Simulation summary

hexagonal WSiC2 (P63mc, #186), at a pressure of 5 GPa
functional: PW91
density of states within about 0.2 eV of the Fermi level: 0.454 states/eV per atom

monoclinic Zr2TiPdSi4 (Pm, #6)
functional: r2SCAN
density of states within about 0.2 eV of the Fermi level: 0.535 states/eV per atom

tetragonal InAs (P4/nmm, #129)
functional: LDA
remark: doubtful
density of states within about 0.2 eV of the Fermi level: 0.195 states/eV per atom
mean Fermi velocity: 4.986 10⁵ m/s

InSb (R-3m)
functional: PBEsol
density of states within about 0.2 eV of the Fermi level: 0.560 states/eV per atom
mean Fermi velocity: 12.04 10⁵ m/s

NiAgSn2Al2 (P-6m2)
functional: PBE
density of states within about 0.2 eV of the Fermi level: 0.370 states/eV per atom

hexagonal HfVNi6 (P-6m2, #187)
functional: PBEsol
density of states within about 0.2 eV of the Fermi level: 0.729 states/eV per atom
spin polarisation near the Fermi level: 19.90 %
largest spin moment on one atom: 0.365 μB

cubic TaAg3 (Pm-3m, #221)
functional: PW91
density of states within about 0.2 eV of the Fermi level: 1.875 states/eV per atom
mean Fermi velocity: 2.135 10⁵ m/s
elastic constant C11: 134.0 GPa
elastic constant C12: 136.2 GPa
elastic constant C44: 53.87 GPa

rhombohedral TaW (R-3m, #166)
functional: PBEsol
density of states within about 0.2 eV of the Fermi level: 1.118 states/eV per atom
mean Fermi velocity: 4.977 10⁵ m/s

HfSTe, sheet, +1% biaxial strain in its plane
functional: PBEsol
density of states within about 0.2 eV of the Fermi level: 0.188 states/eV per atom
energy relative to the unstrained cell: 1.475 meV/atom
mean in-plane stress, positive in tension: 0.718 N/m

1T-NbTe2 (P-3m1, #164)
functional: r2SCAN+rVV10
density of states within about 0.2 eV of the Fermi level: 0.638 states/eV per atom
mean Fermi velocity: 4.494 10⁵ m/s

orthorhombic Ni2GaBi (Pmc21, #26), +1.2% strain applied along the [001] axis
functional: LDA
density of states within about 0.2 eV of the Fermi level: 0.351 states/eV per atom
energy relative to the unstrained cell: 0.342 meV/atom
uniaxial stress, positive in tension: 0.491 GPa

trigonal CoNiAl (P3m1, #156), under biaxial strain of -2.25% in the (10-10) plane
functional: PBEsol
density of states within about 0.2 eV of the Fermi level: 1.061 states/eV per atom
mean Fermi velocity: 2.190 10⁵ m/s
spin polarisation near the Fermi level: -33.45 %
largest spin moment on one atom: 0.839 μB
mean in-plane stress, positive in tension: -7.062 GPa